Computed values

With unimolecular rate theory on CCSD(T)//PBE0-D3(BJ), we obtain for gaseous CH2CHCHCH2 (10 Pa in 100 Pa of N2) (remark: the same calculation in ωB97M-V missed its lab check on main-group rates; faster routes may be missing) a log10(k_max / s⁻¹) for total one-step unimolecular decomposition at 100 °C, with k_max an upper bound of -41.9, a log10(k_max / s⁻¹) for total one-step unimolecular decomposition at 200 °C, with k_max an upper bound of -29.3, a log10(k_max / s⁻¹) for total one-step unimolecular decomposition at 300 °C, with k_max an upper bound of -21.1 and a log10(k_max / s⁻¹) for total one-step unimolecular decomposition at 400 °C, with k_max an upper bound of -15.3.
Calculations on gaseous Ni(EtCp)2 (10 Pa in 100 Pa of N2) with unimolecular rate theory on PBE0-D3(BJ) (remark: the same calculation in ωB97M-V missed its lab check on main-group rates) yield a log10(k_max / s⁻¹) for total one-step unimolecular decomposition at 100 °C, with k_max an upper bound of -18.2, a log10(k_max / s⁻¹) for total one-step unimolecular decomposition at 200 °C, with k_max an upper bound of -11.4, a log10(k_max / s⁻¹) for total one-step unimolecular decomposition at 300 °C, with k_max an upper bound of -7.0, a log10(k_max / s⁻¹) for total one-step unimolecular decomposition at 400 °C, with k_max an upper bound of -3.7 and a temperature at which the upper bound on the total single-step unimolecular decomposition rate constant reaches 0.01 s⁻¹ of 460 °C.
Calculations on gaseous CHCCCH (10 Pa in 100 Pa of N2) with unimolecular rate theory on PBE0-D3(BJ) (remark: the same calculation in ωB97M-V missed its lab check on main-group rates; faster routes may be missing) yield a log10(k_max / s⁻¹) for total one-step unimolecular decomposition at 100 °C, with k_max an upper bound of -57.1, a log10(k_max / s⁻¹) for total one-step unimolecular decomposition at 200 °C, with k_max an upper bound of -41.4, a log10(k_max / s⁻¹) for total one-step unimolecular decomposition at 300 °C, with k_max an upper bound of -31.1 and a log10(k_max / s⁻¹) for total one-step unimolecular decomposition at 400 °C, with k_max an upper bound of -24.0.
With unimolecular rate theory on CCSD(T)//PBE0-D3(BJ), we obtain for gaseous CH3CH(CH3)NCH2 (10 Pa in 100 Pa of N2) (remark: the same calculation in ωB97M-V missed its lab check on main-group rates; faster routes may be missing) a log10(k_max / s⁻¹) for total one-step unimolecular decomposition at 100 °C, with k_max an upper bound of -23.0, a log10(k_max / s⁻¹) for total one-step unimolecular decomposition at 200 °C, with k_max an upper bound of -13.9, a log10(k_max / s⁻¹) for total one-step unimolecular decomposition at 300 °C, with k_max an upper bound of -8.1, a log10(k_max / s⁻¹) for total one-step unimolecular decomposition at 400 °C, with k_max an upper bound of -3.9 and a temperature at which the upper bound on the total single-step unimolecular decomposition rate constant reaches 0.01 s⁻¹ of 460 °C.
With unimolecular rate theory on PBE0-D3(BJ), we obtain for gaseous Hf(N(CH3)2)3Cp (10 Pa in 100 Pa of N2) (remark: the same calculation in ωB97M-V missed its lab check on main-group rates) a log10(k_max / s⁻¹) for total one-step unimolecular decomposition at 100 °C, with k_max an upper bound of -11.3, a log10(k_max / s⁻¹) for total one-step unimolecular decomposition at 200 °C, with k_max an upper bound of -4.9, a log10(k_max / s⁻¹) for total one-step unimolecular decomposition at 300 °C, with k_max an upper bound of -0.8, a log10(k_max / s⁻¹) for total one-step unimolecular decomposition at 400 °C, with k_max an upper bound of 2.1 and a temperature at which the upper bound on the total single-step unimolecular decomposition rate constant reaches 0.01 s⁻¹ of 265 °C.
With unimolecular rate theory on PBE0-D3(BJ), we obtain for gaseous MoF3 (10 Pa in 100 Pa of N2) (remark: the same calculation in ωB97M-V missed its lab check on main-group rates) a log10(k_max / s⁻¹) for total one-step unimolecular decomposition at 100 °C, with k_max an upper bound of -57.7, a log10(k_max / s⁻¹) for total one-step unimolecular decomposition at 200 °C, with k_max an upper bound of -42.7, a log10(k_max / s⁻¹) for total one-step unimolecular decomposition at 300 °C, with k_max an upper bound of -33.0 and a log10(k_max / s⁻¹) for total one-step unimolecular decomposition at 400 °C, with k_max an upper bound of -26.3.
Calculations on gaseous CH3C(O)NCH2 (10 Pa in 100 Pa of N2) with unimolecular rate theory on PBE0-D3(BJ) (remark: the same calculation in ωB97M-V missed its lab check on main-group rates; faster routes may be missing) yield a log10(k_max / s⁻¹) for total one-step unimolecular decomposition at 100 °C, with k_max an upper bound of -19.3, a log10(k_max / s⁻¹) for total one-step unimolecular decomposition at 200 °C, with k_max an upper bound of -11.4, a log10(k_max / s⁻¹) for total one-step unimolecular decomposition at 300 °C, with k_max an upper bound of -6.4, a log10(k_max / s⁻¹) for total one-step unimolecular decomposition at 400 °C, with k_max an upper bound of -3.1 and a temperature at which the upper bound on the total single-step unimolecular decomposition rate constant reaches 0.01 s⁻¹ of 440 °C.
With unimolecular rate theory on ωB97M(2)//PBE0-D3(BJ), we obtain for gaseous CH3CCH (10 Pa in 100 Pa of N2) (remark: the same calculation in ωB97M-V missed its lab check on main-group rates; faster routes may be missing) a log10(k_max / s⁻¹) for total one-step unimolecular decomposition at 100 °C, with k_max an upper bound of -37.2, a log10(k_max / s⁻¹) for total one-step unimolecular decomposition at 200 °C, with k_max an upper bound of -25.9, a log10(k_max / s⁻¹) for total one-step unimolecular decomposition at 300 °C, with k_max an upper bound of -18.6 and a log10(k_max / s⁻¹) for total one-step unimolecular decomposition at 400 °C, with k_max an upper bound of -13.6.
With unimolecular rate theory on CCSD(T)//PBE0-D3(BJ), we obtain for gaseous Cl2 (10 Pa in 100 Pa of N2) (remark: the same calculation in ωB97M-V missed its lab check on main-group rates) a log10(k_max / s⁻¹) for total one-step unimolecular decomposition at 100 °C, with k_max an upper bound of -24.6, a log10(k_max / s⁻¹) for total one-step unimolecular decomposition at 200 °C, with k_max an upper bound of -18.0, a log10(k_max / s⁻¹) for total one-step unimolecular decomposition at 300 °C, with k_max an upper bound of -13.7 and a log10(k_max / s⁻¹) for total one-step unimolecular decomposition at 400 °C, with k_max an upper bound of -10.7.
Calculations on gaseous Rh(C2H4)2Cp (10 Pa in 100 Pa of N2) with unimolecular rate theory on PBE0-D3(BJ) (remark: the same calculation in ωB97M-V missed its lab check on main-group rates) yield a log10(k_max / s⁻¹) for total one-step unimolecular decomposition at 100 °C, with k_max an upper bound of -5.8, a log10(k_max / s⁻¹) for total one-step unimolecular decomposition at 200 °C, with k_max an upper bound of -0.7, a log10(k_max / s⁻¹) for total one-step unimolecular decomposition at 300 °C, with k_max an upper bound of 2.6, a log10(k_max / s⁻¹) for total one-step unimolecular decomposition at 400 °C, with k_max an upper bound of 4.8 and a temperature at which the upper bound on the total single-step unimolecular decomposition rate constant reaches 0.01 s⁻¹ of 170 °C.
Calculations on gaseous Pt(CH3)2(CO)2 (10 Pa in 100 Pa of N2) with unimolecular rate theory on ωB97M-V//PBE0-D3(BJ) (remark: this method missed its lab check on main-group rates) yield a log10(k_max / s⁻¹) for total one-step unimolecular decomposition at 100 °C, with k_max an upper bound of -1.1, a log10(k_max / s⁻¹) for total one-step unimolecular decomposition at 200 °C, with k_max an upper bound of 2.3, a log10(k_max / s⁻¹) for total one-step unimolecular decomposition at 300 °C, with k_max an upper bound of 4.1, a log10(k_max / s⁻¹) for total one-step unimolecular decomposition at 400 °C, with k_max an upper bound of 5.1 and a temperature at which the upper bound on the total single-step unimolecular decomposition rate constant reaches 0.01 s⁻¹ of 85 °C.
Calculations on gaseous CH3CH(CH3)NHCCH (10 Pa in 100 Pa of N2) with unimolecular rate theory on ωB97M(2)//PBE0-D3(BJ) (remark: the same calculation in ωB97M-V missed its lab check on main-group rates; faster routes may be missing) yield a log10(k_max / s⁻¹) for total one-step unimolecular decomposition at 100 °C, with k_max an upper bound of -21.7, a log10(k_max / s⁻¹) for total one-step unimolecular decomposition at 200 °C, with k_max an upper bound of -12.9, a log10(k_max / s⁻¹) for total one-step unimolecular decomposition at 300 °C, with k_max an upper bound of -7.2, a log10(k_max / s⁻¹) for total one-step unimolecular decomposition at 400 °C, with k_max an upper bound of -3.2 and a temperature at which the upper bound on the total single-step unimolecular decomposition rate constant reaches 0.01 s⁻¹ of 435 °C.
Calculations on gaseous Ir(acac)3 (10 Pa in 100 Pa of N2, acac: acetylacetonate) with unimolecular rate theory on PBE0-D3(BJ) (remark: the same calculation in ωB97M-V missed its lab check on main-group rates) yield a log10(k_max / s⁻¹) for total one-step unimolecular decomposition at 100 °C, with k_max an upper bound of -20.6, a log10(k_max / s⁻¹) for total one-step unimolecular decomposition at 200 °C, with k_max an upper bound of -11.5, a log10(k_max / s⁻¹) for total one-step unimolecular decomposition at 300 °C, with k_max an upper bound of -5.6, a log10(k_max / s⁻¹) for total one-step unimolecular decomposition at 400 °C, with k_max an upper bound of -1.4 and a temperature at which the upper bound on the total single-step unimolecular decomposition rate constant reaches 0.01 s⁻¹ of 385 °C.
With unimolecular rate theory on ωB97M(2)//PBE0-D3(BJ), we obtain for gaseous MoO2I2 (10 Pa in 100 Pa of N2) (remark: the same calculation in ωB97M-V missed its lab check on main-group rates) a log10(k_max / s⁻¹) for total one-step unimolecular decomposition at 100 °C, with k_max an upper bound of -24.2, a log10(k_max / s⁻¹) for total one-step unimolecular decomposition at 200 °C, with k_max an upper bound of -16.1, a log10(k_max / s⁻¹) for total one-step unimolecular decomposition at 300 °C, with k_max an upper bound of -11.0, a log10(k_max / s⁻¹) for total one-step unimolecular decomposition at 400 °C, with k_max an upper bound of -7.5 and a temperature at which the upper bound on the total single-step unimolecular decomposition rate constant reaches 0.01 s⁻¹ of 670 °C.
With unimolecular rate theory on r²SCAN-D4//PBE0-D3(BJ), we obtain for gaseous Co(CO)3(NO) (10 Pa in 100 Pa of N2) (remark: the same calculation in ωB97M-V missed its lab check on main-group rates; the program warned about an electronic state) a log10(k_max / s⁻¹) for total one-step unimolecular decomposition at 100 °C, with k_max an upper bound of -7.8, a log10(k_max / s⁻¹) for total one-step unimolecular decomposition at 200 °C, with k_max an upper bound of -2.4, a log10(k_max / s⁻¹) for total one-step unimolecular decomposition at 300 °C, with k_max an upper bound of 0.6, a log10(k_max / s⁻¹) for total one-step unimolecular decomposition at 400 °C, with k_max an upper bound of 2.5 and a temperature at which the upper bound on the total single-step unimolecular decomposition rate constant reaches 0.01 s⁻¹ of 210 °C.
Calculations on gaseous Ti(C6H6)2 (10 Pa in 100 Pa of N2) with unimolecular rate theory on r²SCAN-D4//PBE0-D3(BJ) (remark: the same calculation in ωB97M-V missed its lab check on main-group rates; the fastest channel needs a change of spin, so may be far slower; a ground state's spin is unsure) yield a log10(k_max / s⁻¹) for total one-step unimolecular decomposition at 100 °C, with k_max an upper bound of -23.5, a log10(k_max / s⁻¹) for total one-step unimolecular decomposition at 200 °C, with k_max an upper bound of -14.2, a log10(k_max / s⁻¹) for total one-step unimolecular decomposition at 300 °C, with k_max an upper bound of -8.2, a log10(k_max / s⁻¹) for total one-step unimolecular decomposition at 400 °C, with k_max an upper bound of -4.0 and a temperature at which the upper bound on the total single-step unimolecular decomposition rate constant reaches 0.01 s⁻¹ of 460 °C.
Calculations on gaseous IrF4 (10 Pa in 100 Pa of N2) with unimolecular rate theory on ωB97M-V//PBE0-D3(BJ) (remark: this method missed its lab check on main-group rates) yield a log10(k_max / s⁻¹) for total one-step unimolecular decomposition at 100 °C, with k_max an upper bound of -35.2, a log10(k_max / s⁻¹) for total one-step unimolecular decomposition at 200 °C, with k_max an upper bound of -24.7, a log10(k_max / s⁻¹) for total one-step unimolecular decomposition at 300 °C, with k_max an upper bound of -17.9 and a log10(k_max / s⁻¹) for total one-step unimolecular decomposition at 400 °C, with k_max an upper bound of -13.3.
With unimolecular rate theory on ωB97M(2)//PBE0-D3(BJ), we obtain for gaseous CHICO (10 Pa in 100 Pa of N2) (remark: the same calculation in ωB97M-V missed its lab check on main-group rates; faster routes may be missing) a log10(k_max / s⁻¹) for total one-step unimolecular decomposition at 100 °C, with k_max an upper bound of -19.0, a log10(k_max / s⁻¹) for total one-step unimolecular decomposition at 200 °C, with k_max an upper bound of -12.4, a log10(k_max / s⁻¹) for total one-step unimolecular decomposition at 300 °C, with k_max an upper bound of -8.2, a log10(k_max / s⁻¹) for total one-step unimolecular decomposition at 400 °C, with k_max an upper bound of -5.2 and a temperature at which the upper bound on the total single-step unimolecular decomposition rate constant reaches 0.01 s⁻¹ of 565 °C.
With unimolecular rate theory on ωB97M(2)//PBE0-D3(BJ), we obtain for gaseous ZrBr3 (10 Pa in 100 Pa of N2) (remark: the same calculation in ωB97M-V missed its lab check on main-group rates; a ground state's spin is unsure) a log10(k_max / s⁻¹) for total one-step unimolecular decomposition at 100 °C, with k_max an upper bound of -47.1, a log10(k_max / s⁻¹) for total one-step unimolecular decomposition at 200 °C, with k_max an upper bound of -34.4, a log10(k_max / s⁻¹) for total one-step unimolecular decomposition at 300 °C, with k_max an upper bound of -26.2 and a log10(k_max / s⁻¹) for total one-step unimolecular decomposition at 400 °C, with k_max an upper bound of -20.5.
Calculations on gaseous Nb((CH3)3CN)(N(CH3)2)3 (10 Pa in 100 Pa of N2) with unimolecular rate theory on PBE0-D3(BJ) (remark: the same calculation in ωB97M-V missed its lab check on main-group rates) yield a log10(k_max / s⁻¹) for total one-step unimolecular decomposition at 100 °C, with k_max an upper bound of -13.0, a log10(k_max / s⁻¹) for total one-step unimolecular decomposition at 200 °C, with k_max an upper bound of -6.3, a log10(k_max / s⁻¹) for total one-step unimolecular decomposition at 300 °C, with k_max an upper bound of -1.9, a log10(k_max / s⁻¹) for total one-step unimolecular decomposition at 400 °C, with k_max an upper bound of 1.2 and a temperature at which the upper bound on the total single-step unimolecular decomposition rate constant reaches 0.01 s⁻¹ of 295 °C.
With unimolecular rate theory on r²SCAN-D4//PBE0-D3(BJ), we obtain for gaseous CH3C(CH3)NH (10 Pa in 100 Pa of N2) (remark: the same calculation in ωB97M-V missed its lab check on main-group rates; faster routes may be missing) a log10(k_max / s⁻¹) for total one-step unimolecular decomposition at 100 °C, with k_max an upper bound of -28.6, a log10(k_max / s⁻¹) for total one-step unimolecular decomposition at 200 °C, with k_max an upper bound of -18.6, a log10(k_max / s⁻¹) for total one-step unimolecular decomposition at 300 °C, with k_max an upper bound of -12.1, a log10(k_max / s⁻¹) for total one-step unimolecular decomposition at 400 °C, with k_max an upper bound of -7.5 and a temperature at which the upper bound on the total single-step unimolecular decomposition rate constant reaches 0.01 s⁻¹ of 590 °C.
With unimolecular rate theory on CCSD(T)//PBE0-D3(BJ), we obtain for gaseous WOCl4 (10 Pa in 100 Pa of N2) (remark: the same calculation in ωB97M-V missed its lab check on main-group rates) a log10(k_max / s⁻¹) for total one-step unimolecular decomposition at 100 °C, with k_max an upper bound of -20.4, a log10(k_max / s⁻¹) for total one-step unimolecular decomposition at 200 °C, with k_max an upper bound of -12.6, a log10(k_max / s⁻¹) for total one-step unimolecular decomposition at 300 °C, with k_max an upper bound of -7.8, a log10(k_max / s⁻¹) for total one-step unimolecular decomposition at 400 °C, with k_max an upper bound of -4.6 and a temperature at which the upper bound on the total single-step unimolecular decomposition rate constant reaches 0.01 s⁻¹ of 515 °C.
With unimolecular rate theory on PBE0-D3(BJ), we obtain for gaseous CH3NNH (10 Pa in 100 Pa of N2) (remark: the same calculation in ωB97M-V missed its lab check on main-group rates) a log10(k_max / s⁻¹) for total one-step unimolecular decomposition at 100 °C, with k_max an upper bound of -14.9, a log10(k_max / s⁻¹) for total one-step unimolecular decomposition at 200 °C, with k_max an upper bound of -9.0, a log10(k_max / s⁻¹) for total one-step unimolecular decomposition at 300 °C, with k_max an upper bound of -5.2, a log10(k_max / s⁻¹) for total one-step unimolecular decomposition at 400 °C, with k_max an upper bound of -2.6 and a temperature at which the upper bound on the total single-step unimolecular decomposition rate constant reaches 0.01 s⁻¹ of 430 °C.
Calculations on gaseous CH3I (10 Pa in 100 Pa of N2) with unimolecular rate theory on ωB97M(2)//PBE0-D3(BJ) (remark: the same calculation in ωB97M-V missed its lab check on main-group rates) yield a log10(k_max / s⁻¹) for total one-step unimolecular decomposition at 100 °C, with k_max an upper bound of -20.6, a log10(k_max / s⁻¹) for total one-step unimolecular decomposition at 200 °C, with k_max an upper bound of -13.9, a log10(k_max / s⁻¹) for total one-step unimolecular decomposition at 300 °C, with k_max an upper bound of -9.5, a log10(k_max / s⁻¹) for total one-step unimolecular decomposition at 400 °C, with k_max an upper bound of -6.4 and a temperature at which the upper bound on the total single-step unimolecular decomposition rate constant reaches 0.01 s⁻¹ of 635 °C.